First-principles data

[MACE-MPA-0 (machine-learned potential)] CrMn2Co (P4/mmm, #123), Cr_{Co}^0 defect, relative to the pure elements, supercell of 32 atoms: ΔE_f = 0.46 eV
[MACE-MPA-0+D3(BJ) (machine-learned potential)] Sr4Te3 (R-3m, #166), V_{Te}^0 defect (site 2 of 2), in the strontium-rich limit, using a cell of 28 atoms: ΔE_f = 0.62 eV
[HSE06] YRuGa (P-6m2, #187), Y_{Ga}^0 defect, relative to the pure elements, supercell of 36 atoms (remark: doubtful: it includes the strain energy of another functional's geometry): ΔE_f = 1.34 eV
[LDA] Cu3Au-type Ni3Sn, Sn_{Ni}^0 defect, in the tin-rich limit, using a cell of 32 atoms (remark: doubtful: it includes the strain energy of another functional's geometry): ΔE_f = 1.27 eV
[N12] B3P2As (P3m1, #156), V_{P}^0 defect (site 1 of 2), relative to the pure elements, supercell of 24 atoms (remark: doubtful: the cell, or its vacuum, may be too small for this result): ΔE_f = 4.84 eV
[PBEsol] Ca2Pd9Sb4 (P-3m1, #164), V_{Pd}^0 defect (next to 3 Ca, 5 Pd and 3 Sb), relative to the pure elements, supercell of 45 atoms: ΔE_f = 0.02 eV
[PBEsol] La3Pd (Cmcm), neutral La-on-Pd antisite, 24-atom cell, Pd-rich: ΔE_f = 2.66 eV
[optPBE-vdW] Mn2CoSb (F-43m, #216), V_{Sb}^0 defect, relative to the pure elements, supercell of 32 atoms (remark: doubtful: it includes the strain energy of another functional's geometry): ΔE_f = 1.80 eV
[PBEsol] ordered ZnS0.75Te0.25 (P-4m2, #115), O_{i}^0 defect, relative to the pure elements, supercell of 32 atoms: ΔE_f = -0.48 eV
[PBEsol] SnGe3Si10 (R3m, #160), V_{Ge}^0 defect (site 1 of 3), relative to the pure elements, supercell of 42 atoms: ΔE_f = 3.19 eV
[SevenNet-0 (machine-learned potential)] SnGe4SSe4 (Cm, #8), V_{Se}^0 defect (site 4 of 4), relative to the pure elements, supercell of 30 atoms (remark: doubtful: it relaxed to a cell whose proportions differ from the given one's by over 8%): ΔE_f = 1.27 eV
[PET-OMat-S (machine-learned potential)] BaSr3Pd (I4mm), neutral Sr vacancy (9-fold site), 25-atom cell, from the pure elements: ΔE_f = 1.03 eV
[MACE-MPA-0 (machine-learned potential)] Rh3Ge2 (P-3m1), neutral H interstitial, 30-atom cell, Ge-rich: ΔE_f = 0.28 eV
[HSE06] Ti4Co7Ge6 (Im-3m, #229), V_{Co}^0 defect (6-fold site), relative to the pure elements, supercell of 34 atoms (remark: doubtful: it includes the strain energy of another functional's geometry): ΔE_f = 1.88 eV
[PBEsol] monoclinic lead selenate, V_{Pb}^0 defect, relative to the pure elements, supercell of 24 atoms: ΔE_f = 6.23 eV
[PET-OMat-S (machine-learned potential)] Hf2ZnC (R-3m), neutral Zn vacancy, 28-atom cell, from the pure elements: ΔE_f = 1.74 eV
[HSE06+D3(BJ)] NbWS4 (P1, #1), W_{Nb}^0 defect, relative to the pure elements, supercell of 36 atoms (remark: doubtful: it includes the strain energy of another functional's geometry): ΔE_f = 0.84 eV
[SevenNet-l3i5 (machine-learned potential)] CoAl5 (P3m1, #156), N_{i}^0 defect, in the cobalt-rich limit, using a cell of 48 atoms: ΔE_f = -0.89 eV
[HSE06] ZrCu5Al7 (C2, #5), V_{Al}^0 defect (next to 5 Al, 5 Cu and 2 Zr), relative to the pure elements, supercell of 26 atoms (remark: doubtful: it includes the strain energy of another functional's geometry): ΔE_f = 1.44 eV
[PET-MAD-S 1.6 (machine-learned potential)] Zr4PdAu (P4/mmm, #123), Au_{Pd}^0 defect, relative to the pure elements, supercell of 24 atoms: ΔE_f = 0.11 eV
[PBEsol] SrGeV2O8 (P-3), neutral V vacancy, 36-atom cell, from the pure elements: ΔE_f = 11.34 eV
[optB86b-vdW] Ga2AlTe3 (C2/m), neutral O interstitial, 36-atom cell, from the pure elements (remark: doubtful: it includes the strain energy of another functional's geometry): ΔE_f = -3.48 eV
[SG4] Sc2ZrGa9 (P4/mmm, #123), C_{i}^0 defect, relative to the pure elements, supercell of 48 atoms (remark: doubtful: it includes the strain energy of another functional's geometry): ΔE_f = 1.96 eV
[PBEsol] BaSi2 (P4332), neutral N interstitial, 24-atom cell, Si-rich (remark: doubtful): ΔE_f = -0.75 eV